Computed values

ordered MnSe₀.₅Te₀.₅ in P2/m, monoclinic | HSEsol | total magnetic moment per atom: 0.00 μB/atom
PtIr₃SiGe₃ in Pm, monoclinic | SevenNet-l3i5 (machine-learned potential) | lowest ω_opt(Γ) (< 0 if imaginary): 60.06 1/cm
H₂CoO₂ in Cm, monoclinic | GGA-PBEsol | volume per atom: 7.3 A^3/atom
WO₃ in Cmcm, orthorhombic, uniaxial strain ∥ [100]: -2% | MACE-MPA-0 (machine-learned potential) | lowest ω_opt(Γ) (< 0 if imaginary): -76.84 1/cm
GeBiInTe₄ in I4̄m2, tetragonal, at a pressure of 2 GPa | GGA-PBE (remark: doubtful) | near-Fermi-level density of states (DOS, window half-width ≈ 0.2 eV): 0.275 states/eV per atom
trigonal Se in P3₂21, trigonal, uniaxial strain ∥ [112̄0]: -0.8% | PBE+D3(BJ) | ⟨ε_⊥⟩: 0.222 %
ordered InSe₀.₅S₀.₅ in R3m, rhombohedral | PBE+D3 | ΔH_f: -0.56 eV per atom
CuBiC₂O₆ in R3̄, rhombohedral | SevenNet-0 (machine-learned potential) | volume per atom: 11.6 A^3/atom